When Al substituting for Cu at the coincidence interface of Al-terminated θ-CuAl2(001) with N-terminated WC-type TaN(0001) (substituting on the most open Cu site, one antisite atom per 1.08 nm², matched at 3:15 surface cells, rotated by 15°, TaN strained by 0.1% and -3.7%) is calculated with r²SCAN (remark: not checked against measurements; an idealized interface, with no sites tried inside the TaN), the solute segregation energy, referenced to a substitutional site in bulk CuAl2 (negative values favour segregation) is -0.55 eV. We ran GGA-PBEsol on theta-phase CuAl2, (112)[1-10] symmetric tilt GB, Ni on Cu site (one solute atom per 0.83 nm²) (remark: not checked against measurements) and found that its ΔE_seg for the lowest-energy segregation site, bulk CuAl2 substitutional reference (negative = attractive) is -0.28 eV.